Crystal & Symmetry & Case & Theory & Result & expt. \\
\hline
BaSrLa4Ca2O10 & I422 & - & r²SCAN & theoretical density 5.711 g/cm³; average nearest-neighbour interatomic distance 2.310 Å; unit-cell parameter a 6.925 Å; c-axis lattice parameter 12.38 Å; Ca-site bond length averaged over the 4 nearest neighbours 2.160 Å & - \\
HfPbGe$_{2}$O$_{8}$ & C2/m & - & r²SCAN & theoretical density 8.101 g/cm³; average nearest-neighbour interatomic distance 1.933 Å; unit-cell parameter a 9.339 Å; b 6.174 Å; c-axis lattice parameter 4.686 Å; conventional unit cell angle β 90.90 deg & - \\
Pb$_{3}$Ge$_{11}$ & R3m & - & r²SCAN & theoretical density 6.330 g/cm³; average nearest-neighbour interatomic distance 2.531 Å; unit-cell parameter a 4.204 Å; c-axis lattice parameter 73.03 Å; Pb-site bond length averaged over the 4 nearest neighbours 2.678 Å & - \\
Mg$_{4}$SSe$_{2}$Te & P$\bar{4}$m2 & - & r²SCAN & theoretical density 3.188 g/cm³; average nearest-neighbour interatomic distance 2.569 Å; unit-cell parameter a 4.269 Å; c-axis lattice parameter 11.85 Å; Mg-site bond length averaged over the 4 nearest neighbours 2.602 Å & - \\
ordered LiCl$_{0.75}$Br$_{0.25}$ & Pm$\bar{3}$m & +2.4% equibiaxial strain in (001) & HSE & theoretical density 2.433 g/cm³; average nearest-neighbour interatomic distance 2.560 Å; shortest bond length from Li to its first coordination sphere 2.560 Å; longest center-to-vertex distance in the Li coordination polyhedron 2.670 Å; strain perpendicular to the (001) plane -1.818 % & - \\
BaAsBS$_{4}$ & C2/m & - & r²SCAN & theoretical density 3.240 g/cm³; average nearest-neighbour interatomic distance 2.101 Å; unit-cell parameter a 16.00 Å; b 6.146 Å; c-axis lattice parameter 7.507 Å; conventional unit cell angle β 102.8 deg & - \\
HgSnAs$_{2}$ & I$\bar{4}$2d & - & r²SCAN & theoretical density 6.828 g/cm³; average nearest-neighbour interatomic distance 2.640 Å; unit-cell parameter a 6.147 Å; c-axis lattice parameter 12.08 Å; Hg-site bond length averaged over the 4 nearest neighbours 2.658 Å & - \\
inverse perovskite Ti$_{3}$InN & - & +1% equibiaxial strain in (001) & r²SCAN & theoretical density 6.184 g/cm³; average nearest-neighbour interatomic distance 2.254 Å; shortest bond length from N to its first coordination sphere 2.051 Å; longest center-to-vertex distance in the N coordination polyhedron 2.111 Å; strain perpendicular to the (001) plane -1.881 % & unstrained Ti3InN (cubic, Pm-3m): density 6.15 g/cm³ (X-ray density) \\
Hf$_{2}$AuCu & P4/mmm & - & r²SCAN & theoretical density 14.23 g/cm³; average nearest-neighbour interatomic distance 2.830 Å; unit-cell parameter a 3.264 Å; c-axis lattice parameter 6.764 Å; Au-site bond length averaged over the 14 nearest neighbours 3.088 Å & - \\
CsK$_{3}$Ag$_{2}$As$_{2}$ & Pm & - & r²SCAN & theoretical density 4.026 g/cm³; average nearest-neighbour interatomic distance 3.010 Å; unit-cell parameter a 6.346 Å; b 6.106 Å; c-axis lattice parameter 6.774 Å; conventional unit cell angle β 104.6 deg & - \\
VCo$_{3}$Ga$_{2}$ & Cmmm & - & r²SCAN & theoretical density 8.666 g/cm³; average nearest-neighbour interatomic distance 2.435 Å; mean V–neighbor distance (14 nearest neighbors) 2.626 Å & - \\
MoPt$_{2}$Co & P4/mmm & - & r²SCAN & theoretical density 15.80 g/cm³; average nearest-neighbour interatomic distance 2.698 Å; unit-cell parameter a 2.713 Å; c-axis lattice parameter 7.784 Å; Co-site bond length averaged over the 12 nearest neighbours 2.700 Å & - \\